Computed values

| crystal | symmetry | system | method | theoretical band gap [eV] | experiment |
|---|---|---|---|---|---|
| Ga7As4Sb3 | R3 | - | PBEsol0 | 1.82 | - |
| La3Pd4Ga4 | Immm | - | hybrid DFT (HSE06) | 0.00 | - |
| B2SbAs | Cm | uniaxial [100] strain of +1% | hybrid DFT (HSE06) | 1.25 | - |
| C12H10P2Te2 | P1 | at 4 gigapascals | SOGGA11-X | 2.57 | - |
| PbCdSe2 | P63mc | ε = -4.5% along [11-20], all other strain components zero | GLLB-SC | 1.82 | - |
| Cr3Si-type V3Pt | - | - | MS-PBEl | 0.00 | band gap = 0 eV (A15, a metal, no gap) |
| Zn2AlNO2 | Cmc21 | - | hybrid DFT (HSE06) | 3.27 | - |
| V3Nb2Al | P4/mmm | - | HISS+SOC | 0.00 | - |
| Y2Ag2MgGa2 | P-1 | C2/m order | DFT-PBEsol | 0.00 | - |
| CoPdSi4 | R-3m | - | HSE03 | 0.00 | - |
| rhombohedral BiAlO3 | R3c | -0.5% biaxial strain in the (11-20) plane | r2SCAN+D4 | 3.43 | - |
| ZrTiN2 | C2 | under biaxial strain of -4.5% in the (010) plane | HSEsol | 0.00 | - |
| Mg3NbAu4 | P4/mmm | - | revTPSS | 0.00 | - |
| KVBr6 | F-43m | - | evGW@r2SCAN | 3.10 | - |
| LaAuPb | P63mc | under +0.75% shear between [1-100] and [0001] | PBE0 | 0.00 | - |
| IBr3 | P-1 | at 1 gigapascals | DD-r2SCANH | 2.22 | - |
| CaLa2Ag6 | P6/mmm | - | hybrid DFT (HSE06) | 0.00 | - |
| BaSr2Ti3O9 | P4/mmm | +0.5% biaxial strain in the (100) plane | hybrid DFT (HSE06) | 3.15 | - |
| BiGaCl6 | R-3 | in the unit cell of BiAlCl6 | RS-DDH | 4.04 | - |
| YVO4 | I41/amd | +2% biaxial strain in the (100) plane, other dimensions held | DFT (LDA) | 2.85 | unstrained YVO4 (I41/amd): optical gap = 4.0 eV (absorption edge, approximate) |
| Ta2W2Co | I4/mmm | in the unit cell of Ta2W2Ru | hybrid DFT (HSE06) | 0.00 | - |
| Ca2TiSnO6 | Fm-3m | on the lattice of Pb2TiSnO6 | HSEsol | 4.62 | - |
| Mg2La3YO8 | Amm2 | - | DFT-PBEsol | 2.52 | - |
| InGa6As3Sb4 | R3m | under biaxial strain of -3% in the (0001) plane | hybrid DFT (HSE06) | 0.00 | - |